Computed values

At the rev-vdW-DF2 level, iron cluster (n = 5) on a bare MgO(100) substrate (minimum-energy configuration found, non-reacted with the surface) (remark: the same calculation in r2SCAN+rVV10 missed its lab check; a larger cell may hold a lower, longer shape) shows an energy to remove one atom from the cluster as an isolated adatom of 2.20 eV.
According to r²SCAN, a complex of one oxygen vacancy and 2 hydrogen atoms near the interface of amorphous Al2O3 with the β-Ga2O3(-201) substrate (d_int = 0.7 Å (in a-Al2O3, from interface #2)) (remark: one site in one model; the passivant doesn't stay bonded at the defect; its depth differs with its charge; this method missed its lab check) has an O–H bond length in charge state +4 of 0.991 angstrom, a harmonic O-H stretching-mode wavenumber (q = +4) of 3197 cm⁻¹, an anharmonic O-H stretch LVM frequency, charge state +4 of 2851 cm⁻¹, an O-D stretch frequency in the harmonic approximation, charge state +4 of 2327 cm⁻¹ and an anharmonic O-D stretch wavenumber at charge state +4 of 2147 cm⁻¹.
At the LAK ΔSCF on r2SCAN geometries level, a Zn atom (neighbours O at 1.91, 2.02, 2.09, 2.10 and 2.37 Å; nearest metal In at 2.99 Å) in amorphous In-Ga-Zn-O (In:Ga:Zn = 4:1:1) (quenched sample no. 5, free of defects) (remark: not checked against measurements; a learned potential made the glass) shows a Zn 2p core-level shift (CLS) from the mean Zn binding energy in the pristine film of -0.18 eV.
At the r2SCAN molecular dynamics level, one impact of a neutral 25 eV Ar atom on initially bare Si(100), with buckled dimers (p(2×2)), after adding 8.5 F per nm² (incident along the normal, aimed at a point 0.1 Å from the highest Si atom, on a line that passes 0.78 Å from F 1.4 Å above the top and 0.10 Å from Si at the top, slab at 0 K, depths below the host's highest atom, negative above it) (remark: one trajectory, not a mean) shows a projectile dNN (t = 93.5 fs) of 2.95 angstrom, a projectile dNN (t = 178.2 fs) of 2.89 angstrom, a projectile dNN (t = 262.2 fs) of 2.73 angstrom, a projectile dNN (t = 387.8 fs) of 3.07 angstrom and a projectile dNN (t = 471.2 fs) of 3.49 angstrom.
At the PBEsol on rescaled r2SCAN geometries level, the Ir_Cu + H_i defect complex in cubic Cu (Fm-3m, #225) (108-site cell, d_pair = 4.00 Å, 1 host neighbor in common, CN(H–Cu) = 6) (remark: not checked against measurements) shows an E_bind (> 0 attractive, < 0 repulsive) of 0.024 eV.
At the RPBE//r2SCAN+rVV10 level, initially bare rutile GeO2(110), after replacing 2.8 O per nm² by S (1.07 nm² cell) (remark: sensitive to the slab's thickness) shows a vacuum level shift relative to the unmodified surface, referenced to the electrostatic potential deep in the slab of -0.03 eV.
According to HSE06 on r2SCAN geometries, a Zn atom (bonded to 5 O at 1.98 to 2.16 Å) in amorphous In-Ga-Zn-O (In:Ga:Zn = 1:2:1) (quenched sample no. 5, free of defects) (remark: such values missed their lab check; a learned potential made the glass) has a ⁶⁷Zn quadrupole coupling constant (C_Q) of -13.4 MHz.
At the r²SCAN level, a Ga dangling bond (backed by two As and one O) with added F near the interface of Al2O3 on Ga-terminated GaAs(001) (0.7 Å into the GaAs from interface 1, its upper cation-terminated (001) face against Al2O3) (remark: one site in one model; the site was built around H, so may be tight; a lower structure may be missing; the passivant also bonds to other atoms; not checked against measurements) shows a dissociation energy for release of a free F atom, defect charge q = 0 in both initial and final states of 5.97 eV, a F BE w.r.t. isolated atom (Fermi level at GaAs VB maximum, positive = bound) of 5.19 eV, a BE w.r.t. free F atom (positive = bound, midgap EF in GaAs) of 5.62 eV and a binding energy relative to an isolated F atom with the Fermi level at the conduction band minimum of GaAs (positive = bound) of 5.97 eV.